Q: What does TASK give for an O vacancy near the interface of HfO2/SiO2 on Si(110) (4.8 Å into the amorphous HfO2 from interface 2, the first interface of SiO2 with HfO2, at a site bonded to 3 Hf) (remark: one site in one model; one charge is only metastable; the same calculation in HSE06 missed its lab check)?
A: The +1/0 trap level above the silicon valence band edge is 1.21 eV.

Task: estimate the HSE06 hybrid DFT result for a missing Si atom near the interface of SiO<sub>2</sub> with Si(001) (model 3) (8.8 Å into the Si from interface 2, Si coordination 4) (remark: one site in one model; a nearby site is lower; a lower state of another sort isn't counted; the defect moves or rebonds away from this site; the carrier is trapped on other atoms nearby; this method missed its lab check).
Answer: -1/-2 trap level above the silicon valence band edge 1.07 eV, (-1/-2) charge transition level below the CBM of Si 0.06 eV, (-1/-2) charge transition level above the VBM of amorphous SiO<sub>2</sub> 5.24 eV and E<sub>CBM</sub>(a-SiO<sub>2</sub>) − ε(-1/-2) 2.24 eV

Task: estimate the r2SCAN meta-GGA result for interstitial H near the interface of Si4O5N2 on Si(001) (0.9 Å into the Si from interface 1, bonded to 1 N at charge +1, bonded to 1 Si at charge -1) (remark: one site in one model; its depth differs with its charge; the same calculation in HSE06 missed its lab check).
Answer: +1/-1 trap level above the silicon valence band edge 0.72 eV

Task: estimate the HISS result for a Si dangling bond (backed by two Si and one O) with P in place of the Si near the interface of HfO2 on Si(001) (0.5 Å below the upper HfO<sub>2</sub>/Si(001) interface (interface 1), in the Si) (remark: one site in one model; one charge is only metastable; the same calculation in HSE06 missed its lab check).
Answer: 0/-1 trap level above the silicon valence band edge 1.47 eV

Q: What does HISS give for an O vacancy near an interface of the Hf<sub>0.5</sub>Zr<sub>0.5</sub>O<sub>2</sub>/SiO<sub>2</sub>/Si(001) stack (0.1 Å into the amorphous SiO2 from interface 3, the second interface of SiO2 with Hf0.5Zr0.5O2, at a site bonded to 2 Hf + 1 Zr) (remark: one site in one model; the same calculation in HSE06 missed its lab check)?
A: The +1/0 trap level above the silicon valence band edge is 0.54 eV.

Q: What does TASK give for H interstitial close to the Si(001)/Si<sub>3</sub>N<sub>4</sub> interface (7.2 Å deep in the Si from interface 1, bonds to 2 Si at charge +1 vs. 1 Si at charge -1) (remark: one site in one model; a metastable level in HSE06; the same calculation in HSE06 missed its lab check)?
A: The +1/0 trap level above the silicon valence band edge is 0.71 eV and the 0/-1 trap level above the silicon valence band edge is 0.52 eV.

Task: estimate the r2SCAN meta-GGA result for N occupying a lattice site of Si with additional H near the interface between a film of Al<sub>2</sub>O<sub>3</sub> and its Si(001) substrate (3.5 Å below the upper Al<sub>2</sub>O<sub>3</sub>/Si(001) interface (interface 1), in the Si) (remark: one site in one model; one charge is only metastable; the same calculation in HSE06 missed its lab check).
Answer: -1/-2 trap level above the silicon valence band edge 0.88 eV